Computed values

Formula  System  Functional  Remark  Energy difference between the Ti interstitial or interstitialcy and the most stable state of Ti there [eV]
Ti interface diffusion at the Cu(111) ∥ TaN(0001) CSL interface (WC-type TaN, N termination)  4:3 coincidence cell, rotation angle 30°, TaN strained by -0.6% and -0.6%  RPBE  the same calculation in r2SCAN missed its lab check; an idealized interface; may depend on the cell's width  2.31